We ran PBEsol on rhombohedral Al<sub>2</sub>ScYN<sub>4</sub>(11-20) surface (#166) (film 6.2 angstroms in thickness) and found that its IP is 3.57 eV.